Calculations on CsCuGeSe3 (P4cc, No. 103) with mBJ yield a calculated Eg^dir − Eg (mBJ) of 0.00 eV.